Simulation summary

Calculations on the (11-20) surface of Nb2WCN2 in P-6m2 (7.3 Å film) with HSE (remark: doubtful: it includes the strain energy of another functional's geometry) yield a surface energy per unit area of 3.10 J/m^2.
With PET-OMat-S (machine-learned potential), we obtain for a (101) slab of tetragonal Mg2NbPd3 in #123 (slab thickness = 5.6 Å) a surface energy per unit area of 1.48 J/m^2.